According to HSE, F_Se in monoclinic As2Se3 in #12 (Wyckoff position 4i, 3-fold coordinated by As, average bond length 2.64 Å) has a distance between F and its nearest neighbor As in the +1 charge state of 1.79 Å, an off-center distance of the F dopant, charge state +1 of 0.87 Å, a distance between F and its nearest neighbor As in the -1 charge state of 1.80 Å and an off-center distance of the F dopant, charge state -1 of 1.01 Å.
According to r²SCAN+rVV10, F_i in α-As2Te3 in #12 (remark: this charge state isn't settled) has a distance between F and its nearest neighbor As in the +1 charge state of 1.86 Å and a distance between F and its nearest neighbor Te in the -1 charge state of 2.54 Å.